DFT results

Task: estimate the GFN1-xTB (tight binding) result for InGa3P4 in P3m1, no. 156 (biaxially strained by -3% in the (10-10) plane, cell otherwise fixed).
Answer: energy relative to the unstrained cell 24.71 meV/atom and mean in-plane stress, positive in tension -6.118 GPa

Task: estimate the MACE-MPA-0 (machine-learned potential) result for Cd5S4Se in I4/m, no. 87 (-2% strain applied along the [001] axis).
Answer: energy relative to the unstrained cell 2.366 meV/atom and uniaxial stress, positive in tension -1.792 GPa

Task: estimate the rev-vdW-DF2 result for Sn3Br4I2 in P-3m1 (+2% biaxial strain in the (0001) plane).
Answer: energy relative to the unstrained cell 2.301 meV/atom and mean in-plane stress, positive in tension 0.525 GPa

Task: estimate the PET-OMAD-S (machine-learned potential) result for YSc3In2N6 in Amm2 (-3.6% biaxial strain in the (001) plane).
Answer: energy relative to the unstrained cell 36.86 meV/atom and mean in-plane stress, positive in tension -13.53 GPa

Q: What does PET-OMat-S (machine-learned potential) give for Ga2Si2O7 in C2/m, no. 12 ([001] axis strained by -3.6%, remaining dimensions unchanged)?
A: The energy relative to the unstrained cell is 13.37 meV/atom and the uniaxial stress, positive in tension is -11.28 GPa.

Task: estimate the DFT (PBEsol) result for Mo3Te4 in R-3, no. 148 (-1% strain applied along the [0001] axis).
Answer: energy relative to the unstrained cell 0.245 meV/atom and uniaxial stress, positive in tension -0.307 GPa

Task: estimate the PET-OMat-S (machine-learned potential) result for full-Heusler MnCo2Al (biaxially strained by +1.5% in the (001) plane, cell otherwise fixed).
Answer: energy relative to the unstrained cell 7.214 meV/atom and mean in-plane stress, positive in tension 6.303 GPa

Q: What does rigid-ion Morse (force field) give for tetragonal SrTiO3 in I4/mcm (+0.75% biaxial strain in the (110) plane) (remark: doubtful)?
A: The energy relative to the unstrained cell is 1.059 meV/atom and the mean in-plane stress, positive in tension is 1.861 GPa.

Task: estimate the DFT (r2SCAN) result for CdHg4SeTe4 in Imm2 (-2% biaxial strain in the (001) plane).
Answer: energy relative to the unstrained cell 3.371 meV/atom and mean in-plane stress, positive in tension -0.805 GPa

Q: What does DFT (r2SCAN) give for W5Mo7 in P2/m (-2% biaxial strain in the (001) plane)?
A: The energy relative to the unstrained cell is 20.44 meV/atom and the mean in-plane stress, positive in tension is -10.53 GPa.

Task: estimate the DFT (r2SCAN) result for Sr3Ca3HfO8 in C2/m, no. 12 (+2% strain applied along the [001] axis).
Answer: energy relative to the unstrained cell 2.813 meV/atom and uniaxial stress, positive in tension 2.953 GPa

Task: estimate the PET-OMAD-S (machine-learned potential) result for α-NiS in P6_3/mmc, no. 194 (biaxially strained by -2.25% in the (0001) plane, cell otherwise fixed).
Answer: energy relative to the unstrained cell 12.60 meV/atom and mean in-plane stress, positive in tension -7.382 GPa

Q: What does DFT (PBEsol) give for Ba3Sr5Ti8O24 in P4/mmm, no. 123 (biaxially strained by +3% in the (110) plane, cell otherwise fixed)?
A: The energy relative to the unstrained cell is 24.01 meV/atom and the mean in-plane stress, positive in tension is 10.13 GPa.

Task: estimate the PET-MAD-S 1.6 (machine-learned potential) result for Zr4TiTaN6 in Amm2, no. 38 (under biaxial strain of -1% in the (100) plane).
Answer: energy relative to the unstrained cell 3.843 meV/atom and mean in-plane stress, positive in tension -5.582 GPa

Q: What does DFT (r2SCAN) give for Co5Ga6 in Immm, no. 71 ([100] axis strained by +2%, remaining dimensions unchanged)?
A: The energy relative to the unstrained cell is 4.335 meV/atom and the uniaxial stress, positive in tension is 5.858 GPa.

Task: estimate the DFT (PBEsol) result for Fe4Si3Ge3 in C222, no. 21 (-1.5% strain applied along the [001] axis).
Answer: energy relative to the unstrained cell 2.226 meV/atom and uniaxial stress, positive in tension -3.746 GPa